r²SCAN+rVV10 gives the low-temperature phase manganese bismuth (11-20) surface in P63/mmc a surface energy per unit area of 0.92 J m⁻².
DFT-r2SCAN predicts that Al22Co7O40 in C2 (remark: the magnetic order is undecided) has a magnetic moment of 0.04 μB/atom.
r²SCAN+rVV10 predicts that the Zn3Co (112) surface in I4/mmm has an electron work function of 4.32 eV.
DFT-r2SCAN gives InZn5Te6 in R3m an elastic shear modulus of 22 GPa and a modulus of elasticity of 57 GPa.